Calculated properties

PBEsol on HSE06 geometries run on m-zirconium(IV) oxide, Al–N complex (Al_Zr–N_O), charge +1, spin 1/2, on the O site with 3 Zr at a mean 2.09 Å, about C1 symmetry, nucleus: Zr with 7 O at 2.01 to 2.37 Å, 2.97 Å from the atom with the most spin (remark: this charge is never the stable one; the isotropic part is numerically unsure by about 3 MHz; the isotropic part lacks core polarization) finished: ⁹¹Zr isotropic hyperfine coupling constant = -6.48 MHz
PBEsol on HSE06 geometries run on ordered Hf0.5Zr0.5O2 (space group #7), Sr atom occupying a Hf lattice site (Sr_Hf), polar orthorhombic phase, Hf and Zr in alternate (001) planes, charge -1, spin 1/2, about C1 symmetry, nucleus: Zr with 7 O at 2.01 to 2.35 Å, 2.1 Å from the atom with the most spin (remark: this charge is never the stable one; the isotropic part is numerically unsure by about 3 MHz; the isotropic part lacks core polarization) finished: ⁹¹Zr isotropic hyperfine coupling constant = 9.81 MHz